Simulation summary

| compound | symmetry | functional | ⟨V_Bader⟩(Tl) [Å3] | ⟨V_Bader⟩(Ni) [Å3] | ⟨V_Bader⟩(S) [Å3] | ⟨V_Bader⟩(O) [Å3] |
|---|---|---|---|---|---|---|
| NiO₈S₂Tl | No. 12 | r²SCAN+U | 29.8 | 8.0 | 3.6 | 14.9 |